[DD-PBE0] N on O's site in amorphous InGaZnO4 of low density (4.75 g/cm³), at an O site originally bonded to Ga at 1.83 Å, Zn at 2.00 Å, In at 2.06 Å (remark: a learned potential made the glass; not checked against measurements, and a related check on crystals missed; a single hole may be bound too weakly; one site in one model): effective Hubbard correlation energy U of the defect = 1.05 eV
[HISS] O vacancy near the SiO2/4H-SiC(1-100) interface, interface 2, depth 4.6 Å into a-SiO2, 2 silicon neighbors (remark: one site in one model; not converged with the cell's size; the same calculation in HSE06 missed its lab check): U_eff = E(q+1) + E(q−1) − 2E(q) at q = +1 = 0.46 eV